| formula | space group | case | theory | change in volume [%] |
|---|---|---|---|---|
| WC-type RuB | - | at 4.5 GPa | DFT-r2SCAN | -1.347 |
| SnS2 | R-3m | at 1 GPa | r2SCAN+D3(BJ) | -3.219 |
| rhombohedral In₃Ga₅As₈ | R3m, rhombohedral | at 4 GPa | DFT-r2SCAN | -5.293 |
| tetragonal MnFeNi₆ | P4/mmm, tetragonal | at 4 GPa | DFT-PBEsol | -1.809 |